Computed values

## Sc2Au4ZnGa in R-3m, no. 166
DFT (PBEsol) results
V/N: 17.1 Å3/atom

## W2SeTe3 in P-3m1, no. 164, substitutional As on the Se site, 1 in 8
r2SCAN meta-GGA results
remark: doubtful: the moment doesn't fit the electron count, so bands are partly filled on this k-mesh
total spin moment ms of the cell: 0.778 μB
maximum local spin moment: 0.118 μB

## Zn2OS in I-42d, (110) surface, 5.2 Å film
DFT (PBEsol) results
ionization potential (IP): 6.05 eV

## Sc4Zn3Si in R-3m, (10-10) surface, 6.7 Å film
DFT (PBEsol) results
γ_surf: 1.57 J m-2

## LiInSi2O6 (001) in C2/c, no. 15, 7.6 Å film
r2SCAN+D3(BJ) results
remark: doubtful: the cell's symmetry or starting geometry may have kept it from a lower structure
γ_surf: 1.73 J m-2

## In4Al2B2Sb5As3 in Imm2, no. 44
PBEsol+D3(BJ) results
remark: doubtful: it includes the strain energy of another functional's geometry
formation energy from the elements: 0.23 eV per atom

## Pb3CdSnTe5 in Cm, In substituting for Pb (site 2 of 3), 1 in 9
DFT-LDA results
remark: doubtful: it includes the strain energy of another functional's geometry
substitution energy E_sub: 0.21 eV

## K2NaMnCl6 in I4/m, no. 87, substitutional Cs on the K site, 1 in 6
DFT (PBEsol) results
total spin moment ms of the cell: 12 μB
maximum local spin moment: 3.548 μB

## Ag2SbBS4 in Pmn2_1, no. 31, neutral S-on-Sb antisite, 32-atom cell
r2SCAN meta-GGA results
mean radial shift ⟨Δr⟩ of the defect's first neighbours (negative if inward): 0.123 Å
maximum change in position of a host atom: 1.252 Å

## Ca2PbSnO6 in P21/c
DFT (PBEsol) results
formation energy from the elements: -2.08 eV per atom

## CaMg3Ti4O12 in Pm, no. 6
r2SCAN meta-GGA results
calculated bandgap: 3.01 eV

## MgLa2Al in Fm-3m, (110) surface, 5.4 Å film
DFT (PBEsol) results
work function Φ: 3.01 eV

## KTlO (010) in C2/m, no. 12, 5.4 Å film
PBEsol+D3(BJ) results
conduction band minimum below the vacuum level: 2.13 eV

## SrZnSbF in P4/nmm, neutral O interstitial, 32-atom cell
HSE12 results
calculated widest gap in the density of states around EF: 1.222 eV
calculated energy separation between the highest filled and lowest empty states: 1.222 eV

## TiMnTe8 in P422
r2SCAN meta-GGA results
DOS near EF (about ±0.4 eV): 0.432 states/eV per atom
DOS spin polarization near EF: 31.91 %
maximum local spin moment: 4.249 μB

## Ba2Pt2In in C2/c, (010) surface, 6.2 Å film
r2SCAN+SOC results
remark: doubtful: it includes the strain energy of another functional's geometry
γ_surf: 0.76 J m-2

## Al8C3N4 in R-3m, Cl substituting for C (4-fold site), 1 in 12
EV93 results
DOS near EF (about ±0.4 eV): 0.091 states/eV per atom

## InGa3Te2Se2 in P3m1, neutral In-on-Se antisite (site 3 of 4), 48-atom cell
PBE0 results
remark: doubtful: a hybrid seldom loses a moment, so this one has probably kept a false state from its start
calculated widest gap in the density of states around EF: 0.637 eV
calculated energy separation between the highest filled and lowest empty states: 0.000 eV
total spin moment ms of the cell: 0.000 μB
maximum local spin moment: 0.000 μB

## YRe4Si2 in P42/mnm, (001) surface, 8.2 Å film
SG4 results
DOS near EF (about ±0.2 eV): 0.642 states/eV per atom

## kotulskite (palladium monotelluride)
WC results
DOS near EF (about ±0.2 eV): 0.514 states/eV per atom
⟨vF⟩: 5.839 10⁵ m/s

## NiPdAuZn in Pmmm, no. 47
HISS results
remark: doubtful: the cell isn't fully relaxed
DOS near EF (about ±0.4 eV): 0.187 states/eV per atom
DOS spin polarization near EF: -6.12 %
polycrystalline shear modulus in the Voigt-Reuss-Hill approximation: 64.23 GPa
isotropic Young's modulus in the Voigt–Reuss–Hill (VRH) scheme: 167.6 GPa
maximum local spin moment: 0.983 μB
Hill-averaged Poisson ratio: 0.305

## Se2S in P2_1, no. 4, substitutional Cl on the Se site (site 2 of 2), 1 in 24
rVV10 results
total spin moment ms of the cell: 1 μB
maximum local spin moment: 0.235 μB

## Ca2GaGeAs (010) in P2_1/m, no. 11, 8.3 Å film
DFT-LDA results
conduction band minimum below the vacuum level: 3.80 eV

## HfNb2Ga2 in P4/mbm, (100) surface, 14.0 Å film
r2SCAN meta-GGA results
DOS near EF (about ±0.2 eV): 0.851 states/eV per atom